Calculations on oxygen interstitial close to the amorphous La2O3/amorphous SiO2 interface (defect bonded to 2 La and 1 Si at q = +2 and to 2 La and 1 Si at q = -2, located in amorphous La2O3 4.4 Å from interface 1) with HSE (remark: one site in one model; a metastable level; includes a wider rearrangement of the stack; the defect moves or rebonds away from this site; not converged with the cell's size; its depth differs with its charge; this method missed its lab check) yield a transition level above valence band of amorphous La2O3 (+2/+1) of 1.91 eV, a transition level below conduction band of amorphous La2O3 (+2/+1) of 2.82 eV, a transition level above valence band of amorphous SiO2 (+2/+1) of 3.98 eV, a transition level below conduction band of amorphous SiO2 (+2/+1) of 3.49 eV, a transition level above valence band of amorphous La2O3 (+1/0) of 0.72 eV and a transition level below conduction band of amorphous La2O3 (+1/0) of 4.00 eV.